Computed values

With PBEsol, we obtain for Co3RuMn4 [Pmmm] a density of states within about 0.4 eV of the Fermi level of 0.904 states/eV per atom, a spin polarisation near the Fermi level of 70.47 % and a largest spin moment on one atom of 2.744 μB. With r2SCAN, we obtain for a film with its surfaces parallel to the (10-10) planes of Pt3GeBi5 (slab thickness of about 11 Å, indexed in the ordered cell, Bi atoms nearest the surface replaced with As) a work function of 4.84 eV. Calculations on the ScSrAs (1 0 0) surface [I4/mmm] (thickness t = 4.4 Å) with HSE06 (remark: doubtful: it includes the strain energy of another functional's geometry) yield a surface energy of 0.78 J/m². With PBEsol, we obtain for the (010) surface of La2NiRuO6 [P21/c] (8.5 Å film) a density of states within about 0.2 eV of the Fermi level of 0.463 states/eV per atom, a spin polarisation near the Fermi level of -35.07 % and a largest spin moment on one atom of 1.309 μB. With r2SCAN, we obtain for a neutral Sc vacancy (VSc) (9-fold site) in BiZr2Sc2As [I4mm] (30 atoms/cell) a density of states within about 0.4 eV of the Fermi level of 0.800 states/eV per atom. Calculations on Mg substituting for Zn in ZnIn7 [Fm-3m] (1 in 4) with HISS (remark: doubtful) yield a density of states within about 0.4 eV of the Fermi level of 0.465 states/eV per atom. Calculations on the CuCaP2 (1 0 0) surface [Cmcm] (thickness t = 10.2 Å) with HSE06 yield a density of states within about 0.2 eV of the Fermi level of 0.258 states/eV per atom. Calculations on the SnNiMn (1 1 0) surface [F-43m] (thickness t = 8.2 Å) with HSE06 yield a net magnetic moment of 1.48 μB per atom. Calculations on the FeSO4 (1 0 0) surface [Pmn2_1] (thickness t = 5.9 Å) with SevenNet-l3i5 (machine-learned potential) (remark: not the ground state) yield a surface energy of 0.28 J/m². With HSE06, we obtain for the RhScLaSi2 (1 0 0) surface [I-4m2] (thickness t = 8.3 Å) a computed band gap of 0.00 eV. With optPBE-vdW, we obtain for the PuOBr (1 0 0) surface [P4/nmm] (thickness t = 8.1 Å) a net magnetic moment of 1.67 μB per atom. With MS-B86bl, we obtain for a neutral Al interstitial in Al3N2As [P3m1] (48-atom cell, from the pure elements) (remark: doubtful: it includes the strain energy of another functional's geometry) a formation energy of 2.71 eV. Calculations on a neutral As vacancy (VAs) (site 4 of 4) in Ga6InAs4Sb3 [P1] (28-atom supercell, elemental reference states) with PBEsol (remark: doubtful) yield a formation energy of 2.22 eV. Calculations on ScZrFeSi2 [C2/m] with PBEsol yield a volume of 15.6 Å³ per atom. Calculations on the (010) surface of FrLi2As [Pmmn] (7.0 Å film) with r2SCAN yield a surface energy of 0.34 J/m². With MS2, we obtain for a F atom occupying an O lattice site (FO) in pyrite-type IrO2 (x_F = 6.25%) a density of states within about 0.4 eV of the Fermi level of 0.603 states/eV per atom. With TASK, we obtain for a sheet of SnZrO3 [R-3] (2 layers) a mean electron effective mass of 1.91 electron masses. With rVV10, we obtain for a nanosheet of Sn3TiS3Se5 [Pm] (thickness 1 layer) a formation energy of -0.45 eV per atom. Calculations on the (100) surface of LaPdZnGa2 [I-4m2] (8.7 Å film) with HSE12s yield a computed band gap of 0.00 eV. With r2SCAN+rVV10, we obtain for NbHf2TiTe8 [P1] a density of states within about 0.4 eV of the Fermi level of 0.445 states/eV per atom. Calculations on Cr5S8 [C2/m] with PBEsol (remark: not the ground state) yield a lattice constant a of 10.42 Å, a lattice constant b of 6.765 Å and a lattice constant c of 7.764 Å. Calculations on the Li6S2Se (1 0 1) surface [I4/mmm] (thickness t = 7.9 Å) with HSE06 yield a computed smallest direct gap of 4.274 eV. With r2SCAN, we obtain for the VNb3N4 (11-20) surface [P3m1] (thickness t = 7.8 Å) a surface energy of 1.45 J/m². Calculations on Al3PdRh2Zr3 [P-62m] with r2SCAN yield an elastic constant C33 of 162.9 GPa, an elastic constant C44 of 83.99 GPa, a Poisson's ratio (Hill average) of 0.354, a longitudinal speed of sound in a polycrystal of 5.582 km/s, a transverse speed of sound in a polycrystal of 2.655 km/s and an elastic Debye temperature of 343.7 K.